{"formula": "Lu2Co2O3Se2", "sg": "I4/mmm", "xc": "r2SCAN", "remark": "not the ground state; doubtful", "volume [A^3/atom]": 15.2}